Calculated properties

Calculations on an O atom (bonded to 2 Ga and 1 Zn; 2.94 Å from the defect) at interstitial H (charge +1; as a hydroxyl; nearest metals In at 2.4 Å, In at 2.6 Å, Ga at 2.9 Å, In at 3.0 Å and Ga at 3.1 Å) in non-crystalline InGaZnO4 with r2SCAN (remark: not checked against measurements; a learned potential made the glass; without the cell's charged background, about 0.2 eV higher per unit of positive charge; with the core hole its sign may differ) yield an initial-state O 1s binding-energy shift (relative to its element's mean in the defect-free film) of 0.51 eV and an initial-state O 1s binding-energy shift (relative to the same atom without the defect) of 0.07 eV.
With r2SCAN, we obtain for an O atom (bonded to 1 In, 1 Ga and 1 Zn; 3.66 Å from the defect) at interstitial H (charge +1; as a hydroxyl; nearest metals Ga at 2.4 Å, Zn at 2.5 Å, Ga at 3.2 Å, In at 3.3 Å and In at 3.6 Å) in a-In–Ga–Zn–O with cation ratio In:Ga:Zn = 1:1:2 (remark: not checked against measurements; a learned potential made the glass; without the cell's charged background, about 0.2 eV higher per unit of positive charge; with the core hole its sign may differ) an initial-state O 1s binding-energy shift (relative to its element's mean in the defect-free film) of 0.32 eV and an initial-state O 1s binding-energy shift (relative to the same atom without the defect) of -0.04 eV.